| Crystal | Symmetry | Case | Theory | Volume strain εV [%] |
|---|---|---|---|---|
| hcp rhenium | No. 194 | at 2.5 GPa | r2SCAN meta-GGA | -0.611 |
| ScPb2SbO6 | P4/mmm | at 4 GPa | DFT (PBE) | -2.636 |
| rhombohedral BiAlO3 | No. 160 | at 2.5 GPa | DFT (PBEsol) | -1.795 |
| trigonal WHfTe4 | No. 156 | at 6 GPa | rev-vdW-DF2 | -11.38 |
| wurtzite aluminum nitride | - | at 6 GPa | DFT (PBE) | -2.893 |
| hexagonal LiNbNCl | No. 187 | at 9 GPa | DFT (PBEsol) | -9.754 |
| trigonal AlB2P2Sb | No. 156 | at 10 GPa | DFT (PBE) | -8.038 |
| 2H-tin(IV) sulfide | - | at 3 GPa | PBE+D3(BJ) | -7.344 |
| rhombohedral HfSi4CGe4 | No. 160 | at 7.5 GPa | r2SCAN meta-GGA | -7.622 |
| tetragonal RbNaO | No. 129 | at 3 GPa | DFT (PBEsol) | -12.11 |
| YLuAl2O6 | I-42m | at 5 GPa | DFT (PBE) | -2.406 |
| HfWAlC | P-6m2 | at 8 GPa | DFT (PBEsol) | -3.926 |
| trigonal TiSi2C3 | No. 156 | at 10 GPa | DFT (PBEsol) | -5.006 |
| tetragonal Na2ScBiSb | No. 129 | at 1.5 GPa | DFT (PBEsol) | -5.691 |
| GaAlNP | R3m | at 2 GPa | DFT (PBE) | -1.911 |
| WMoO6 | P4mm | at 1.5 GPa | DFT (PBE) | -1.415 |
| NaBiSn2O6 | P4mm | at 3 GPa | r2SCAN meta-GGA | -1.998 |
| tetragonal Cd4SnS3Te2 | No. 107 | at 1.5 GPa | r2SCAN meta-GGA | -2.681 |
| Li2Br3 | R-3c | at 8 GPa | DFT (PBEsol) | -18.67 |
| HfSiO4 | I41md | at 10 GPa | r2SCAN meta-GGA | -3.774 |
| GaAlN2 | P3m1 | at 2.5 GPa | DFT (PBEsol) | -1.233 |
| trigonal ordered AlTe0.5Se0.25S0.25 | No. 156 | at 0.5 GPa | PBE+D3(BJ) | -1.717 |
| fct CoPt | - | at 3 GPa | DFT (PBEsol) | -1.140 |
| rhombohedral AlB5N6 | No. 146 | at 6 GPa | DFT (PBEsol) | -1.724 |
| trigonal ordered In0.5Al0.5N | No. 156 | at 6 GPa | DFT (PBE) | -3.590 |
| HfZrO4 | Pc | at 5 GPa | DFT (PBEsol) | -3.045 |
| tetragonal CuAgIn5Sn | No. 99 | at 1 GPa | r2SCAN meta-GGA | -1.908 |
| tetragonal ordered Ga0.25Al0.75N | No. 115 | at 10 GPa | DFT (PBEsol) | -4.487 |
| trigonal ordered Sn0.75Si0.75Ge0.5C | No. 156 | at 5 GPa | DFT (PBE) | -4.791 |
| KLaSn2O6 | P4/mmm | at 7.5 GPa | r2SCAN meta-GGA | -3.985 |
| tetragonal Sr2FeVO6 | No. 123 | at 8 GPa | DFT (PBEsol) | -4.052 |
| hexagonal Sc2AlP3 | No. 187 | at 2.5 GPa | DFT (PBEsol) | -2.350 |